Computed values

PET-MAD-S 1.6 (machine-learned potential) predicts that the point defect Ti_Zr in ZrVN2 [P-3m1, No. 164] (under -4.5% of biaxial strain in the (0001) plane (on the ordered crystal's own axes), 1 in 9) has a substitution energy of -1.07 eV. HSE06+D3(BJ) predicts that the (10-10) surface of wurtzite BP [P63mc, No. 186] (8.3 Å film) has an ionization potential of 5.58 eV. PBEsol gives a neutral Ca vacancy in CaLaAlO4 [I4mm] (35-atom cell, from the pure elements) (remark: doubtful: it includes the strain energy of another functional's geometry) a formation energy of 8.50 eV. PBEsol predicts that PdFe [R-3m, No. 166] has a density of states within about 0.4 eV of the Fermi level of 0.926 states/eV per atom, a spin polarisation near the Fermi level of -62.99 % and a largest spin moment on one atom of 2.848 μB. As measured, PdFe (CuAuI type, P4/mmm) has an ordered moment of 2.85 μB (for Fe). PBEsol predicts that IrNiGe2 [Pmn21, No. 31] (remark: doubtful) has a density of states within about 0.2 eV of the Fermi level of 0.198 states/eV per atom. PBE gives a two-dimensional crystal of Ge4H (with Br for the outermost H) a mean distance to the nearest neighbour of 2.428 Å, a height between the outermost atoms of 15.51 Å and a distance from a replaced site to the nearest atom of the rest of the film of 2.339 Å. PBEsol predicts that TiNbCu2 [P2/m, No. 10] has a density of states within about 0.2 eV of the Fermi level of 0.810 states/eV per atom. PBE+D3(BJ) predicts that CdZnS2 [P3m1, No. 156] has a calculated widest gap near the Fermi level of 1.370 eV and a calculated gap between filled and empty levels of 1.370 eV. LDA predicts that Ni3Al4 [C2/m] has a volume of 13.5 Å³ per atom. SevenNet-0 (machine-learned potential) gives the point defect Ga_Al (site 2 of 3) in Hf8Al3Ge [P422, No. 89] (1 in 6) a substitution energy of -0.29 eV. r2SCAN gives P substituting for N in WN [P63mc] (1 in 18) a substitution energy of -0.22 eV. PBE gives Au substituting for Pt (site 3 of 3) in Ru5Pt3 [Pmm2] (8.33% Au) a lattice constant a of 2.757 Å, a lattice constant b of 4.390 Å, a lattice constant c of 9.613 Å, a mean distance from the doped site to its 12 nearest neighbours of 2.786 Å and a change in volume per atom of 0.474 %.